Within PBEsol, Mn5Co2 (C2/c, #15) is found to have a shortest nearest-neighbor distance of 2.349 Å.
Sc6Sb5Te (C2/m) was studied in r2SCAN, where its shortest nearest-neighbor distance equals 2.895 Å.
AuBiO2 (P2_1/m, #11) was studied in r2SCAN, where its shortest nearest-neighbor distance equals 2.021 Å.
Nb2Co7 (C2/m) was studied in PBEsol, where its shortest nearest-neighbor distance equals 2.257 Å.
TlCu3Se2 (C2/m) was studied in HSE06, where its shortest nearest-neighbor distance equals 2.387 Å.
Within PBEsol, NaMn3O6 (C2/m, #12) is found to have a shortest nearest-neighbor distance of 1.902 Å.
Ga3AlN2As2 (Cm, #8) was studied in r2SCAN, where its shortest nearest-neighbor distance equals 1.958 Å.
Within HSE06, La3NOS2 (C2/m) is found to have a shortest nearest-neighbor distance of 2.254 Å.
InGaBP3 (Cm) was studied in HSE06, where its shortest nearest-neighbor distance equals 1.972 Å.
Within r2SCAN, Y5Fe2 (C2/c, #15) is found to have a shortest nearest-neighbor distance of 2.624 Å.
Within HSE06, Pb4O2SBr2 (C2/m, #12) is found to have a shortest nearest-neighbor distance of 2.243 Å.
MgAg8Sn2 (C2/m) was studied in r2SCAN, where its shortest nearest-neighbor distance equals 2.862 Å.
Within r2SCAN, RhPtPd4 (C2/m, #12) is found to have a shortest nearest-neighbor distance of 2.653 Å.
Sr2Pd2Ga (C2/c, #15) was studied in r2SCAN, where its shortest nearest-neighbor distance equals 2.580 Å.
Within r2SCAN, Cu2SiSe3 (Cc, #9) is found to have a shortest nearest-neighbor distance of 2.260 Å.
Cs2Ge3Te5 (C2/m, #12) was studied in r2SCAN, where its shortest nearest-neighbor distance equals 2.647 Å.